DFT results

gas-phase silylation Ni(tmeda)Cl2 + SiHCl3 → Ni(SiCl3)(tmeda)Cl + HCl, tmeda: tetramethylethylenediamine
functional: ωB97X-D3(BJ)
bond length r(Ni–Cl) (reactant 1, reacting bond): 2.21 Å
Mayer bond order of the reacting Ni-Cl bond in the first reactant: 0.83
Hirshfeld partial charge on the Ni atom of the first reactant: 0.28 e
H–Si bond length (reacting bond, second reactant): 1.47 Å
H–Si Mayer bond order in the second reactant (reacting bond): 0.94

m-HfO<sub>2</sub>(-111) fluorinated to 18.3 F per nm², etch step *HfF5 + *O + HF(g) + HF(g) → *HfF5-F + *O-H + HF(g) (HF splitting its H-F bond over HfF5 and O, with a second HF as the proton's relay), 1.31 nm² cell
functional: RPBE//r2SCAN+rVV10
remark: not checked against measurements; other bonds change too; the barrier may be largely the molecule's release from another site; the product isn't quite the equation's; the surface is metastable, as it has a lower form
backward barrier from an intermediate: 0.29 eV